Calculated properties

Q: What does r²SCAN give for SrRh2Ga5 (No. 71)?
A: The orbital-resolved DOS at EF for Sr 4d (eV⁻¹ per Sr atom) is 0.32, the orbital-resolved DOS at EF for Rh 4d (eV⁻¹ per Rh atom) is 0.50, the orbital-resolved DOS at EF for Ga 4s (eV⁻¹ per Ga atom) is 0.042 and the orbital-resolved DOS at EF for Ga 4p (eV⁻¹ per Ga atom) is 0.33.

Task: estimate the r²SCAN result for Mg2In9Bi (P4/mmm).
Answer: bare conduction-electron plasma energy Ep 6.94 eV, lowest bare plasma energy over all polarisations 6.21 eV, lowest plasmon energy 11.28 eV, negative of the ratio of the real to the imaginary part of the permittivity at 633 nm 2.0, solar energy absorption of an opaque layer 12 % and daylight transmission at 10 nm thickness 13 %

Q: What does r²SCAN give for Ce3Os (Pnma)?
A: The orbital-resolved DOS at EF for Ce 5d (eV⁻¹ per Ce atom) is 0.69, the orbital-resolved DOS at EF for Ce 4f (eV⁻¹ per Ce atom) is 1.39 and the orbital-resolved DOS at EF for Os 5d (eV⁻¹ per Os atom) is 0.25.

Q: What does r²SCAN+rVV10 give for K3Sn5Cl3F10 (Cmcm)?
A: The E_f is -2.4 eV per atom.